Calculated properties

Formula	Space group	System	Method	Remark	Result
K3AgF4	P63/mmc	-	PET-MAD-S 1.6 (machine-learned potential)	-	elastic constant C44 20.69 GPa; maximum phonon frequency at Γ (simulation cell) 298.2 cm⁻¹; Hill-averaged Poisson ratio 0.311; longitudinal wave velocity of the polycrystalline aggregate 4.249 km/s; transverse sound velocity v_t of the polycrystalline aggregate 2.225 km/s; Debye temperature from elastic wave velocities 285.0 K
Ni6TiSi4	P-6m2	-	PBEsol	-	V/N 11.7 Å³ per atom
AlGa3PAs2Sb	P1	-	PBE0	doubtful: it includes the strain energy of another functional's geometry	excess enthalpy over a mechanical mixture of I-4 Ga4PAs2Sb and I-4 Al4PAs2Sb 2.082 meV atom⁻¹
Hf5Si3	P63/mcm	Sc substituting for Hf (15-fold site), 5% Sc	PBEsol	-	electronic density of states near the Fermi level (within about 0.4 eV) 0.471 states/eV per atom
stillwellite-type BaBPO5	-	substitutional S on the O site (next to 1 B and 1 P), 1 out of 15	HSE12	-	calculated largest energy gap near the Fermi level 7.441 eV; calculated electronic gap between occupied and empty levels 7.441 eV
Y2ScTe2	P4/mbm	substitutional Ti on the Y site, 1 out of 12	vdW-DF2	-	electronic density of states near the Fermi level (within about 0.4 eV) 1.107 states/eV per atom
HfSeTe(110) surface	F-43m	11.0 Å thick layer	HSE06	-	electron affinity χ 4.97 eV
Sr2PdGa10(101) surface	I4/mmm	12.9 Å thick layer	r2SCAN+rVV10	-	electron work function 4.07 eV
Cu7In6(10-11) surface	R-3m	13.3 Å thick layer	HSEsol	doubtful: it includes the strain energy of another functional's geometry	specific surface energy 0.80 J/m2
Hf5Ru4Ni(110) surface	P4/mmm	9.0 Å thick layer	HISS	-	electronic density of states near the Fermi level (within about 0.2 eV) 0.520 states/eV per atom
Zr2Ti3NbN6	P3m1	substitutional Bi on the Zr site (site 1 of 2), 1 out of 8	HSE06	-	electronic density of states near the Fermi level (within about 0.4 eV) 0.293 states/eV per atom
PtPd3In4	R3	neutral Pd self-interstitial, relative to the pure elements, supercell of 32 atoms	r²SCAN	-	formation energy E_f 2.10 eV